Computed values

With DFT-r2SCAN, we obtain for Fe4GeTe [P-62m] a weighted surface energy of the Wulff shape of 0.72 J m-2, a Wulff area ratio A_{hkl}/A_total for the dominant form of 71 %, an equilibrium morphology flatness of 1, an elongation of the equilibrium crystal habit of 1.76, a degree of sphericity of the equilibrium crystal habit of 0.87 and a 5 nm particle formation energy of 0.160 eV atom⁻¹.